DFT results

Compound & Space group & Theory & Frequency of the lowest-lying optical mode [1/cm] & Maximum phonon frequency ω_max at Γ (with NAC) [1/cm] & Frequency of Tl vibrating in phase with its periodic images [1/cm] \\
\hline
Tl₂HgSnTe₄ & I-42m, no. 121 & r2SCAN+rVV10 & 24 & 192 & 39 \\